Simulation summary

Calculations on substitutional Cr on the La site in orthorhombic La4 O8 Si1 (space group Pnma, orthorhombic) (site 4c at 0.01 0.25 0.01) with HSE06 yield a transition level above valence band (+3/+2) of 0.42 eV, a transition level below conduction band (+3/+2) of 5.28 eV, a transition level above valence band (+2/+1) of 1.52 eV, a transition level below conduction band (+2/+1) of 4.18 eV, a transition level above valence band (+1/0) of 2.45 eV and a transition level below conduction band (+1/0) of 3.25 eV.